Calculated properties

- monoclinic Cu3Ag2Pd4 in C2/m, neutral H interstitial, 36 atoms per supercell: rev-vdW-DF2 density of states within about 0.4 eV of the Fermi energy 0.482 states/eV per atom
- trigonal Ti6Ge2Si in P31m, As atom occupying a Si lattice site, 1 of 6 replaced: OFR2 density of states within about 0.4 eV of the Fermi energy 0.661 states/eV per atom
- monoclinic ordered W0.8Mo0.2GeSi in Cm: DFT (PBEsol) density of states within about 0.4 eV of the Fermi energy 0.193 states/eV per atom
- Rb5Hg19 in I4/m: v2-sregTM density of states within about 0.4 eV of the Fermi energy 0.373 states/eV per atom
- hexagonal AlW2Ti2C3 in P-6m2, N atom occupying a C lattice site (next to 6 Ti), 16.7% N-doped: HSEsol density of states within about 0.4 eV of the Fermi energy 0.408 states/eV per atom
- orthorhombic InCu6Si in Pmm2, neutral vacant Cu site (site 1 of 4), 32 atoms per supercell: optPBE-vdW density of states within about 0.4 eV of the Fermi energy 0.306 states/eV per atom
- CsCl-type CuPd, Na atom occupying a Pd lattice site, 1 of 16 replaced: r2SCAN meta-GGA (remark: doubtful: the average over energy may be far from the value at the Fermi level itself, and can even change the other way) density of states within about 0.4 eV of the Fermi energy 0.651 states/eV per atom
- Mn2IrCo2CuAl2 in P-4m2: r2SCAN meta-GGA density of states within about 0.4 eV of the Fermi energy 0.330 states/eV per atom, DOS spin polarization near E_F 30.30 %, maximum local spin moment 3.545 Bohr magnetons
- monoclinic Nb2NiS6 in C2/m, neutral vacant S site (next to 2 Nb and 1 Ni), 27 atoms per supercell: rVV10 density of states within about 0.4 eV of the Fermi energy 0.306 states/eV per atom
- tetragonal In9Sc2Ca in P4/mmm, neutral native Sc interstitial, 24 atoms per supercell: r2SCAN meta-GGA density of states within about 0.4 eV of the Fermi energy 0.454 states/eV per atom
- trigonal Cu2MgCaP2 in P-3m1, neutral native Ca interstitial, 24 atoms per supercell: HISS density of states within about 0.4 eV of the Fermi energy 0.198 states/eV per atom
- monoclinic ordered Ga0.5Al0.5As0.125P0.125Sb0.75 in Cm: r2SCAN meta-GGA density of states within about 0.4 eV of the Fermi energy 0.046 states/eV per atom, enthalpy of mixing ΔH_mix from the P3m1 end members Ga2Al2AsSb3 and Ga2Al2PSb3 -0.353 meV/atom
- tetragonal Ga2NiIr4Mg in P4/mmm, neutral vacant Ir site, 32 atoms per supercell: OFR2 density of states within about 0.4 eV of the Fermi energy 0.571 states/eV per atom, DOS spin polarization near E_F -6.81 %, cell spin magnetic moment 5.364 Bohr magnetons, maximum local spin moment 0.796 Bohr magnetons
- tetragonal YSi3 in I4/mmm: r2SCAN+rVV10 density of states within about 0.4 eV of the Fermi energy 0.334 states/eV per atom
- orthorhombic Ni4Hf3Si4 in Immm: r2SCAN meta-GGA density of states within about 0.4 eV of the Fermi energy 0.345 states/eV per atom
- tetragonal AuCa2Sr in P4mm: HSE06 hybrid DFT density of states within about 0.4 eV of the Fermi energy 0.713 states/eV per atom
- trigonal Sn5Cu4Au2Pd in P3m1, Li atom occupying a Cu lattice site (site 1 of 4), 1 of 12 replaced: r2SCAN+rVV10 density of states within about 0.4 eV of the Fermi energy 0.383 states/eV per atom
- hexagonal NiLaP in P6_3/mmc: DFT-LDA density of states within about 0.4 eV of the Fermi energy 0.612 states/eV per atom
- filled beta-Mn-type Ni2Mo3N, O atom occupying a N lattice site, 1 of 4 replaced: HSE06 hybrid DFT (remark: doubtful: the average over energy may be far from the value at the Fermi level itself, and can even change the other way) density of states within about 0.4 eV of the Fermi energy 0.385 states/eV per atom
- tetragonal Cu2VZrGe4 in P4mm: r2SCAN+SOC density of states within about 0.4 eV of the Fermi energy 0.303 states/eV per atom
- LaCuIrGe2 in I-4m2: M11-L density of states within about 0.4 eV of the Fermi energy 0.631 states/eV per atom
- tetragonal AgTi2 in I4/mmm, In atom occupying a Ti lattice site, 1 of 18 replaced: DFT (PBEsol) density of states within about 0.4 eV of the Fermi energy 0.788 states/eV per atom
- La6RhCo in R-3: SOGGA density of states within about 0.4 eV of the Fermi energy 1.160 states/eV per atom
- Zr3TiAs4 in P3m1, neutral As vacancy (site 1 of 4), 32-atom cell: r2SCAN+SOC density of states within about 0.4 eV of the Fermi energy 0.462 states/eV per atom
- monoclinic ordered Zr0.5Ti1.5VSi3 in Pm, neutral Zr-on-vanadium antisite (next to 8 Si, 2 Ti and 2 V), 24 atoms per supercell: r2SCAN meta-GGA density of states within about 0.4 eV of the Fermi energy 0.580 states/eV per atom
- orthorhombic Ta5Ge in Cmmm: DFT-LDA density of states within about 0.4 eV of the Fermi energy 0.820 states/eV per atom
- W5CrN6 in P3m1: DFT (PBEsol) density of states within about 0.4 eV of the Fermi energy 0.623 states/eV per atom, DOS spin polarization near E_F 5.05 %, maximum local spin moment 1.464 Bohr magnetons
- trigonal Ga2ZnY3 in P-3m1: HSE06 hybrid DFT density of states within about 0.4 eV of the Fermi energy 0.413 states/eV per atom
- trigonal Zr3SSe3Te2 in P3m1, As atom occupying a Te lattice site (site 1 of 2), 1 of 8 replaced: r2SCAN+D3(BJ) density of states within about 0.4 eV of the Fermi energy 0.188 states/eV per atom
- trigonal In2Zr8C3N3 in P-3m1, neutral vacant Zr site (next to 6 N), 48 atoms per supercell: HISS density of states within about 0.4 eV of the Fermi energy 0.243 states/eV per atom
- rhombohedral Cu3TiTe3Se in R3m, I atom occupying a Te lattice site, 1 of 12 replaced: DFT-LDA density of states within about 0.4 eV of the Fermi energy 0.592 states/eV per atom
- monoclinic NiPdTaTe3 in P2_1/m: DFT-LDA density of states within about 0.4 eV of the Fermi energy 0.476 states/eV per atom